First-principles data

With B2GP-PLYP-D3(BJ)//ωB97X-D3(BJ), we obtain for the gas-phase dissociative electron attachment e⁻ + Sb(iPr)Cl2 → Sb(iPr)Cl⁻ + Cl (remark: not checked against measurements) an Eth (thermochemical, 0 K) of 2.03 eV.
With CCSD(T)//ωB97X-D3(BJ), we obtain for the gas-phase dissociative electron attachment e⁻ + nPrCOOH → nPr + HOCO⁻ (parent molecule: butyric acid) (remark: not checked against measurements) an Eth (thermochemical, 0 K) of 2.52 eV.
With B2GP-PLYP-D3(BJ)//ωB97X-D3(BJ), we obtain for gas-phase dissociative attachment (e + Ti(GeH₃)Cl₃ → GeH₃⁻ + TiCl₃) (remark: not checked against measurements) an Eth (thermochemical, 0 K) of 0.36 eV.
Calculations on the gas-phase dissociative electron attachment e⁻ + FeF2(CO)3 → FeF(CO)3 + F⁻ with PBE0-D3(BJ)//ωB97X-D3(BJ) (remark: not checked against measurements; a ground state's spin is unsure) yield an Eth (thermochemical, 0 K) of 0.51 eV.